HSE06-D3(BJ)//r2SCAN+rVV10 run on CuCl(110), vacancy left by removing a top Cu atom (originally bonded to 3 Cl) and 1 Cl, in-plane supercell area: 1.60 nm2 (remark: not checked against measurements; the whole slab distorted, so it may not be the real surface) finished: change in energy once the other metal atoms can change sites = -0.20 eV
RPBE//r2SCAN+rVV10 run on (01-12) surface of α-AlF3 at its hexacoordinate site, vacancy left by removing a top Al atom (originally bonded to 6 F) and 3 F, in-plane supercell area: 1.92 nm2 (remark: not checked against measurements) finished: change in energy once the other metal atoms can change sites = -0.20 eV